PBEsol run on Ca3NbFe2S9 (P-3m1), on the lattice of Sr3NbFe2S9 finished: density of states within about 0.4 eV of the Fermi level = 0.516 states/eV per atom, spin polarisation near the Fermi level = -29.09 %, largest spin moment on one atom = 2.503 μB
TASK run on Al4PNSb2 (#121) finished: density of states within about 0.4 eV of the Fermi level = 0.065 states/eV per atom
MS2 run on Ag2CdSnTeS2Se (Cm), +1.2% uniaxial strain along [010] finished: calculated band gap = 0.15 eV
r2SCAN run on Bi2Ca4O (#139) finished: volume = 26.6 Å³/atom
LDA run on RbBrCl2 (R-3m), -1% biaxial strain in the (0001) plane finished: calculated band gap = 2.27 eV
PBEsol run on Pt3Mo (#139) finished: formation energy = -0.29 eV/atom
SevenNet-l3i5 (machine-learned potential) run on Ga3In3N3PAs2 (#1) finished: volume = 18.9 Å³/atom
r2SCAN run on CrUBa2O6 (#225) finished: shear modulus (Hill average) = 80.08 GPa, Young's modulus (Hill average) = 204.4 GPa, largest spin moment on one atom = 2.389 μB, Poisson's ratio (Hill average) = 0.276, longitudinal speed of sound in a polycrystal = 5.824 km/s, transverse speed of sound in a polycrystal = 3.238 km/s